Calculated properties

Compound & Case & Theory & Remark & Reaction energy of the ligand's uptake [eV] \\
\hline
fluorine-terminated m-ZrO2(-111) with a F surface density of 18.0 nm⁻² & reaction Zr* + F* + HI(g) → ZrI* + HF(g) at a top Zr atom (originally bonded to 6 F; already out on the surface, 6.4 Å from its lattice site), rebuilt surface structure, A_cell = 1.33 nm² & ωB97M-V//r2SCAN+rVV10 & not checked against measurements; the surface has many rebuilt forms, and lower ones may exist; the surface is metastable, as it has a lower form & 0.36 \\